DFT results

formula & symmetry & system & functional & remark & result & experiment \\
\hline
cubic OsPdAs & F-43m & - & optB86b-vdW & - & lowest zone-centre optic mode frequency (negative when imaginary) 186.6 1/cm & - \\
tetragonal AgPt & P4/mmm & 1 + 1 superlattice & HSE06 & - & calculated band gap Eg 0.0 eV & - \\
cubic Nb3Rh & Fm-3m & - & vdW-DF3-opt1 & doubtful & mean magnitude of the group velocity on the Fermi surface 3.460 10⁵ m/s & - \\
Al2BAs3 & I-4m2 & - & PBEsol & - & calculated band gap Eg 0.7 eV & - \\
Mg3Ta2NbN6 & C2/m & - & PBEsol & - & formation energy per atom -1.2 eV/atom & - \\
orthorhombic Na2HgBr2Cl2 & Cmmm & - & SCAN & - & volume per atom 26 Å3/atom & - \\
Fe3Ge & Pm-3m & -1% uniaxial strain along [111] & r2SCAN & - & length of lattice vector a 3.659 Å; calculated density 8.141 g/cm^3; average distance from each atom to its closest neighbor 2.577 Å; shortest Ge–neighbor distance in the first coordination shell 2.577 Å; longest Ge–neighbour distance in the first coordination sphere 2.598 Å; average Poisson strain 0.221 % & unstrained Fe3Ge (cubic L1_2 (ε1), Pm-3m): a = 3.66 Å \\
rhombohedral RbIrS2 & R-3m & - & r²SCAN+D3(BJ)-ATM & - & ε(0) 10 & - \\